crystal  symmetry  functional  E_form [eV per atom]
BrF₂GeK  Cmcm  r2SCAN+rVV10  -2.09
CLaNb₂Si₂  P4/mmm  r2SCAN+rVV10  -0.68
OsTa₂Tc₂Zr  P4mm  DFT-r2SCAN  -0.56
NbO₁₀P₃  P1̄  DFT-r2SCAN  -2.38
AuHgPb  F-43m  DFT-r2SCAN  -0.06
Li₂P₃TlZn₂  Imm2  DFT-r2SCAN  -0.41
Mo₂SnV₄Zn  Pmmm  DFT-r2SCAN  0.00
Sr3Cu2S2F4  I4/mmm  optB86b-vdW  -2.72
MoCrB  Fmmm  DFT-PBEsol  -0.29
Rb2PbF4  Pnma  DFT-r2SCAN  -2.70
Cl₂Si₃Y₃  C2/m  r2SCAN+rVV10  -1.44
Ba₂LiNpO₆  Fm3̄m  DFT-r2SCAN  -2.94